CF4 phase II, at 2 GPa by r2SCAN+D4 => effective mass of electrons 0.65 m₀
Cs2NaCoC6N6 (Fm-3m) by DFT-r2SCAN (remark: doubtful) => effective mass of electrons 6.49 m₀
Pb4H6Cl10Si4 (No. 2), at 4.5 GPa by DFT (LDA) => effective mass of electrons 0.56 m₀
SrAsH (R3m), +1.5% biaxial strain in the (0001) plane by DFT-HSE06 => effective mass of electrons 0.38 m₀
HfPbSiO5 (No. 15) by DFT-PBEsol (remark: doubtful) => effective mass of electrons 1.38 m₀
lithium niobate-type TiMgO3, -2% biaxial strain in the (0001) plane by AM05 => effective mass of electrons 1.77 m₀
SrZnO2 (R-3m) by TASK => effective mass of electrons 0.66 m₀
CrCdKBr6 (No. 149) by DFT (LDA) => effective mass of electrons 4.32 m₀
C5H5NO3S (No. 14) by rMS-RPBEl => effective mass of electrons 2.46 m₀
C4H4N6O5 (No. 14) by HISS+SOC => effective mass of electrons 2.01 m₀
Mg5Hg2S4Se3 (No. 160) by DFT-PBEsol => effective mass of electrons 0.11 m₀
ordered Cd0.5Zn0.5Se0.875Te0.125 (No. 25) by DFT-r2SCAN => effective mass of electrons 0.11 m₀
Ruddlesden–Popper Sr3Ti2O7 (I4/mmm), -4.5% biaxial strain in the (110) plane by DFT-r2SCAN => effective mass of electrons 0.62 m₀
ordered In0.1Ga0.1Al0.8As0.4P0.6 (No. 6), +1.5% biaxial strain in the (001) plane, other dimensions held by DFT-PBEsol (remark: doubtful) => effective mass of electrons 0.34 m₀
As2O3 (No. 160), -3% uniaxial strain along [1-100], other dimensions held by r2SCAN+D3(BJ) => effective mass of electrons 1.23 m₀
BP (No. 194), +0.75% biaxial strain in the (0001) plane by r2SCAN+rVV10 => effective mass of electrons 0.45 m₀ [experimental value: unstrained BP (zincblende, F-43m): electron mass = 0.67 m_e (300 K)]